Computed values

[DFT (LDA)] orthorhombic GeO2 (germanium dioxide) (Ima2), substitutional B impurity at the Ge site, site fraction 1/12 (remark: doubtful): calculated widest DOS gap near the Fermi level EF = 2.886 eV [experiment: undoped GeO2 (rutile, P42/mnm): band gap = 4.68 eV]
[HSEsol] hexagonal NaICl2 (P63/mmc), (11-20) face, 10.9 Å thick film: calculated bandgap energy = 2.71 eV
[HISS] orthorhombic V4Ni2P3 (Amm2), (010) face, 10.5 Å thick film: calculated bandgap energy = 0.00 eV
[DFT-HSE06] tetragonal ordered Zr0.75Ti0.25N (I4/mmm), (100) face, 9.0 Å thick film: calculated bandgap energy = 0.00 eV
[DFT-HSE06] trigonal Mg4SiGeO8 (P3m1): calculated bandgap energy = 5.92 eV
[DFT-PBEsol] orthorhombic Tl2AlF5 (Cmcm), substitutional Zn impurity at the Tl site, site fraction 1/8: M_tot per cell = 1 Bohr magnetons, maximum local spin moment = 0.227 Bohr magnetons
[DFT-r2SCAN] Ca3SeC3 (P-6m2), (11-20) surface, 8.1 Å film: calculated direct band gap = 1.145 eV
[TM] monoclinic Y6PSb5 (C2/m): D(E) averaged from about 0.4 eV below to about 0.4 eV above EF = 0.165 states/eV per atom
[DFT-PBEsol] monoclinic Ca2MoO5 (C2), (100) face, 8.6 Å thick film: calculated bandgap energy = 2.72 eV
[WC] tetragonal Ba2ScO4 (I4/mmm), (100) face, 4.1 Å thick film (remark: doubtful: it includes the strain energy of another functional's geometry): γ_surf = 0.78 J m⁻²
[PBEsol+DMFT] tetragonal Mn2CoNi (I-4m2), (100) face, 7.0 Å thick film: calculated bandgap energy = 0.00 eV
[DFT-PBEsol] orthorhombic Au2Cu (Pnma), (010) face, 4.0 Å thick film: calculated bandgap energy = 0.00 eV
[DFT-r2SCAN] trigonal Ba3TaNbCrO9 (P3m1) (remark: doubtful: the cell and its end members may not have kept one structure): alloy formation enthalpy from the P-3m1 parent compounds Ba3Ta2CrO9 and Ba3Nb2CrO9 = -4.279 meV per atom
[DFT-PBEsol] cubic CaYPt2 (Fm-3m), (110) face, 9.7 Å thick film: workfunction = 3.13 eV
[GAM] rhombohedral Zr6RuIn (R-3), (10-10) face, 4.7 Å thick film (remark: doubtful: it includes the strain energy of another functional's geometry): γ_surf = 1.76 J m⁻²
[PBEsol+SOC] stannite Cu2HgGeS4, substitutional Fe impurity at the Ge site, site fraction 1/4 (remark: doubtful: the moment doesn't fit the electron count, so bands are partly filled on this k-mesh): M_tot per cell = 3.742 Bohr magnetons, maximum local spin moment = 3.086 Bohr magnetons, max. abs. orbital moment on a single atom = 0.035 Bohr magnetons
[DFT (LDA)] monoclinic Bi3InTe6 (Cm), substitutional Zr impurity at the Bi site (site 3 of 3), site fraction 1/9 (remark: doubtful: it includes the strain energy of another functional's geometry): substitution energy = -1.09 eV
[DFT-r2SCAN] tetragonal MgSc3Ni2 (P4/mmm): D(E) averaged from about 0.4 eV below to about 0.4 eV above EF = 0.713 states/eV per atom
[DFT-HSE06] low-cristobalite beryllium fluoride, (001) face, 6.6 Å thick film: mean distance to the closest neighbouring atom = 1.484 Å, geometric slab thickness excluding atomic radii = 5.632 Å, minimum interatomic distance = 1.400 Å
[TM] cubic KRbCoF6 (F-43m) (remark: doubtful): formation enthalpy = -2.40 eV/atom
[DFT-r2SCAN] rhombohedral Y8CSe3S4 (R-3m), neutral C on the S site (site 2 of 2), cell size N_atoms = 32: mean outward relaxation of the nearest neighbours around the defect = -0.208 Å, largest displacement of a host atom = 0.227 Å
[DFT-r2SCAN] CdRh4Zn2Ge (P4/mmm): a-axis length = 4.263 Å, unit-cell edge length c = 6.211 Å, calculated density = 10.70 g/cm³, mean distance to the closest neighbouring atom = 2.604 Å, average distance from Cd to its 8 nearest neighbors = 2.710 Å
[DFT-r2SCAN] trigonal HgZn2Se3 (P3m1), substitutional Fe impurity at the Zn site (site 4 of 4), site fraction 1/12 (remark: doubtful: the moment doesn't fit the electron count, so bands are partly filled on this k-mesh): M_tot per cell = 4.221 Bohr magnetons, maximum local spin moment = 3.509 Bohr magnetons
[vdW-DF-cx] rhombohedral YGaSe2 (R-3m), neutral Se on the Ga site, cell size N_atoms = 28: calculated widest DOS gap near the Fermi level EF = 0.602 eV, calculated HOMO-LUMO energy gap ΔEHL = 0.000 eV